Computed values

formula & space group & theory & result \\
\hline
UTl₅Se₅ & C2/m & r2SCAN+rVV10 & distance between the nearest uranium and selenium atoms 2.69 Å; distance between the nearest thallium and selenium atoms 3.07 Å \\
Mn-Fe-Ru compound Mn$_2$FeRu & P4mm & DFT (r2SCAN) & distance between the nearest iron and ruthenium atoms 2.54 Å; distance between the nearest manganese and iron atoms 2.59 Å; minimum Mn–Mn interatomic distance 2.60 Å \\
NaGaS$_3$ (sodium gallium sulfide) & P2$_1$ & DFT (r2SCAN) & electron mass parallel to the b-axis 0.51 m_0; electron effective mass at 17° from [101] 0.55 m_0; electron effective mass at 7° from [10−1] 0.70 m_0 \\
AgCu(NH3)4(SCN)3 & C2/m & r2SCAN+rVV10 & electric field gradient (EFG) V$_{zz}$ at silver nuclei 2.64 ×10²¹ V/m²; η$_Q$(Ag) 0.84; electric field gradient (EFG) V$_{zz}$ at copper nuclei -6.72 ×10²¹ V/m²; η$_Q$(Cu) 0.09; Cu quadrupolar coupling constant C$_Q$ (absolute value) 35.7 MHz; highest Cu NQR frequency 17.9 MHz \\
LiAcS$_2$O$_8$ & P-3m1 & DFT (r2SCAN) & electron occupation of the 2p subshell per oxygen atom 4.8; DOS-weighted average of E − E$_{VBM}$ over occupied O 2p states -2.91 eV \\
CoMn$_2$Ti$_2$S$_8$ (cobalt manganese titanium sulfide) & C2/m & DFT (r2SCAN) & distance between the nearest titanium and sulfur atoms 2.35 Å; distance between the nearest manganese and sulfur atoms 2.37 Å; distance between the nearest cobalt and sulfur atoms 2.41 Å \\
W-Pd-Pt compound W$_2$PdPt$_3$ & Pmm2 & DFT (r2SCAN) & mean Bader effective charge Q$_B$ of W 1.12 e; mean Bader effective charge Q$_B$ of Pd -0.32 e; mean Bader effective charge Q$_B$ of Pt -0.64 e \\
MgAu$_5$Ge (magnesium gold germanide) & P4/mmm & DFT (r2SCAN) & distance between the nearest gold and germanium atoms 2.65 Å; minimum Au–Au interatomic distance 2.89 Å; distance between the nearest magnesium and gold atoms 2.89 Å \\
Ba2FeSnO6 & Fm-3m & r2SCAN+U & electron occupation of the 5p subshell per tin atom 0.9; DOS-weighted average of E − E$_F$ over occupied Sn 5p states -4.12 eV; electron occupation of the 2p subshell per oxygen atom 5.2; DOS-weighted average of E − E$_F$ over occupied O 2p states -2.03 eV \\
Sc$_2$ZrAgO (scandium zirconium silver oxide) & P4/mmm & DFT (r2SCAN) & shear modulus G 78.7 GPa; Young's modulus (Y) 195 GPa; Poisson's ratio σ 0.24; crystal density 5.94 g/cm3; bulk modulus (K) 123 GPa; A^U 0.07 \\
Mg-Zr-Ir compound MgZrIr$_2$ & P4/mmm & DFT (r2SCAN) & Zr quadrupolar coupling constant C$_Q$ (absolute value) 9.51 MHz; highest Zr NQR frequency 2.85 MHz \\
Ba-Mg-Zn-Al compound Ba$_2$MgZn$_4$Al$_3$ & P-4m2 & DFT (r2SCAN) & magnetic moment per atom 0.05 μ_B/atom \\
K$_2$Se$_2$O$_5$ & P1 & hybrid DFT (HSE06) & theoretical energy gap 4.87 eV \\
Ca-Pd-In compound Ca$_2$PdIn & P4/mmm & DFT (r2SCAN) & bulk modulus B 47 GPa \\
BiMnVO$_5$ (bismuth manganese vanadium oxide) & P-1 & r2SCAN+U & average atomic basin volume of bismuth from Bader analysis 19.4 Å^3; average atomic basin volume of manganese from Bader analysis 10.0 Å^3; average atomic basin volume of vanadium from Bader analysis 7.6 Å^3; average atomic basin volume of oxygen from Bader analysis 14.6 Å^3 \\
AlCrS$_3$ (aluminum chromium sulfide) & Pnma & DFT (r2SCAN) & Cr quadrupolar coupling constant C$_Q$ (absolute value) 3.08 MHz; highest Cr NQR frequency 1.66 MHz \\